Crystal & Space group & Case & Method & Remark & Result \\
\hline
Hf7TiC6N2 & Cm & neutral N vacancy (site 1 of 2), 32-atom cell, from the pure elements & rMS-RPBEl & doubtful: it includes the strain energy of another functional's geometry & formation energy 3.11 eV \\
Ca-Pd-Ag compound Ca$_{5}$Pd$_{4}$Ag & P4/mmm & (101) slab, 3.4 Å thick & HSE & - & work function Φ 3.05 eV \\